Calculated properties

| Formula | Space group | Case | Theory | Remark | Result |
|---|---|---|---|---|---|
| BaMgF4 | - | (010) thin film, about 7 Å thick, with Cl for the outermost F | PBEsol | - | mean nearest-neighbor separation 2.256 angstrom; distance between the outermost atomic planes 6.450 angstrom; nearest-neighbour distance from a substitution site to the rest of the slab 2.336 angstrom |
| PdAu4Al | Amm2 | (010) surface, 8.0 Å film | vdW-DF-cx | - | calculated band gap 0.00 eV |
| MgTi2C | R3m | N substituting for C, 1 in 7 | PBEsol | - | electronic DOS in a window of about ±0.4 eV centered on the Fermi energy 0.719 states/eV per atom |
| La5As4Bi | R-3m | (11-20) surface, 8.7 Å film | PBEsol | - | E_surf 1.11 J/m² |
| TaSn2S6 | C2/m | - | PET-OMAD-S (machine-learned potential) | doubtful: it includes the strain energy of another functional's geometry | E_f -0.61 eV per atom |
| Bi2Sb2S3Te3 | P2/m, monoclinic | two-dimensional crystal, 1 layer | vdW-DF-cx | - | VBM depth below vacuum 5.15 eV |
| Mg5HfAg4 | P4/mmm, tetragonal | neutral Hf vacancy (V(Hf)), 40-atom cell | r2SCAN | - | electronic DOS in a window of about ±0.4 eV centered on the Fermi energy 0.409 states/eV per atom |
| LaYRhCu | F-43m | (110) surface, 7.4 Å film | r2SCAN | - | mean nearest-neighbor separation 2.902 angstrom; height difference between the highest and lowest nuclei in the film 5.292 angstrom; minimum distance between any two atoms 2.699 angstrom |
| Te | P212121, orthorhombic | substitutional Sb impurity (Sb(Te)) (site 2 of 4), 1 in 32 | HSE06 | doubtful: it includes the strain energy of another functional's geometry | substitutional energy 0.63 eV |
| AgHgSCl | Pmma | - | PET-OMat-S (machine-learned potential) | - | Hill-averaged shear modulus G_H 5.88 GPa; Hill-averaged Young's modulus 16.33 GPa; frequency of the highest optical mode at Γ in the computed cell 332.3 cm⁻¹; Poisson's ratio ν_H in the Hill approximation 0.388; polycrystalline P-wave velocity 2.370 km/s; transverse wave speed c_T in a polycrystalline solid 1.013 km/s |
| USiS | P4/nmm, tetragonal | neutral H interstitial (H(i)), 24-atom cell | PBEsol | - | electronic DOS in a window of about ±0.4 eV centered on the Fermi energy 1.536 states/eV per atom; spin polarization near E_F 52.83 %; net spin magnetic moment per cell 14.01 μ_B; largest on-site spin moment 1.438 μ_B |
| Mn2CuAs2O8 | P-1 | - | HSE06 | doubtful | calculated largest spacing between adjacent energy levels near the Fermi level 2.347 eV |